First-principles data

With r²SCAN, we obtain for NaLuP2S6 [P-1, No. 2] an electron effective mass m* of 1.20 m0.